{"compound": "a-In-Zn-O (cation ratio In:Zn = 5:1)", "system": "In atom (neighbours O at 2.09, 2.15, 2.15, 2.19, 2.20 and 2.22 Å; nearest metal In at 3.07 Å; 2.77 Å from the defect) at interstitial H (charge +1; as a hydroxyl; nearest metals In at 2.6 Å, In at 2.6 Å, In at 2.6 Å, In at 2.8 Å and Zn at 2.8 Å)", "method": "HSE06 ΔSCF on r²SCAN geometries", "remark": "not checked against measurements; a learned potential made the glass; includes a lasting rearrangement of the glass; without the cell's charged background, about 0.2 eV higher per unit of positive charge", "In 3d chemical shift in binding energy, referenced to the average of all In sites in the defect-free film [eV]": -0.37}